Calculated properties

| formula | space group | functional | splitting of the top two valence bands [eV] |
|---|---|---|---|
| Rb3H6B | #36 | r2SCAN meta-GGA | 0.01 |